Computed values

PBEsol predicts that the band of the umbrella of GeH3 bonded to Ge (2 modes per cell) at the reacting site after the step Ge2H6(g) → GeH3* + GeH3* (at neighbouring atoms of two dimers in one row (bare Ge and bare Ge)) on otherwise H-terminated Si(001)-2×1 (2.4 nm² per periodic cell) (remark: the product may have lower forms) has a harmonic band position averaged over modes with intensities as weights of 740 cm-1. RPBE at r²SCAN's lattice gives the Ge–C complex (Ge_Si–C_Si) in low quartz (SiO2) (charge 0, C1 symmetry, local vibrational mode: the 2nd highest of 5, in a phonon gap) (remark: its lab check passed, but had no case like this) a harmonic wavenumber ν̃ of 954 cm-1.